| formula | space group | functional | d_min(K–first shell) [Å] | longest K bond length in the first coordination shell [Å] |
|---|---|---|---|---|
| K2PbSnO3 | C2 | PBEsol | 2.780 | 3.000 |
| Ag8LuKSb4 | C2/m | PBE | 3.327 | 3.999 |